DFT results

Compound; Symmetry; Case; Method; Result
monoclinic In5N2As2Sb; Cm; -; PET-MAD-S 1.6 (machine-learned potential); bulk modulus 72 GPa
orthorhombic FeIrB; Fdd2; neutral interstitial C (C_{i}), 24-atom cell, from the pure elements; r2SCAN; formation energy 2.09 eV
triclinic TeSeF; P-1; -; SCAN+rVV10; calculated band gap 0.00 eV
V5Si; Cmmm; (100) surface, 4.1 Å film; r2SCAN; work function 4.56 eV